First-principles data

Cu at the coincidence interface of Mo(110) with N-terminated WC-type TaN(0001), substituting on the most open Mo site, one solute atom per 1.05 nm², matched at 15:14 surface cells, rotated by 0.4°, TaN strained by 1.4% and -0.7% / DFT (r2SCAN) (remark: not checked against measurements; an idealized interface, with no sites tried inside the TaN) / dopant or impurity segregation energy, bulk Mo substitutional site as zero (negative if trapped) -0.20 eV